DFT (PBE) gives elpasolite Cs2NaLuCl6 a theoretical energy band gap of 5.32 eV.

DFT (PBE) predicts that Sn3SiO8 in P2/m, #10 has an atomic volume of 11.4 Å³ per atom.